Computed values

substitutional silver on an tungsten site in a-W39Si23N38 (mean value over the sites sampled) was studied in PBEsol on r2SCAN geometries (remark: not checked against measurements; a learned potential made the glass; sites were chosen for an easy hop of the host's atom), where its barrier to hop into a neighbouring W vacancy equals 1.14 eV.